Computed values

| Crystal | Symmetry | Case | Method | Total energy per atom referenced to zero strain [meV per atom] | Uniaxial stress (tension positive) [GPa] |
|---|---|---|---|---|---|
| TaNbP₂ | Imm2, no. 44 | ε = +4.5% along [010], all other strain components zero | PBEsol | 32.02 | 14.30 |